DFT results

According to r2SCAN+D3(BJ), ReTiMoS6 (P3m1) has a density of states within about 0.2 eV of the Fermi energy of 0.357 states/eV per atom and a largest local magnetic moment (spin contribution) of 0.380 Bohr magnetons. According to DFT (PBEsol), Pt6AuMn (Fm-3m) (remark: not the ground state; doubtful) has a density of states within about 0.2 eV of the Fermi energy of 0.989 states/eV per atom.